Computed values

compound; space group; system; method; remark; result
Cu2O; Pn-3m; interstitial H, in its lowest form at each charge; r²SCAN; not checked against measurements; V_rel (q = 0) 1.9 Å3
CuAu-I ordered InGaAs2; P-4m2; interstitial Na, an ordered alloy, in the lowest form on its migration path; HSE; "a rival form or path lies close; not checked against measurements"; "charge-state +1 relaxation volume, Fermi level pinned to the valence band edge 17.0 Å3; Ω_rel for q = +1 with E_F at the conduction-band minimum 33.7 Å3"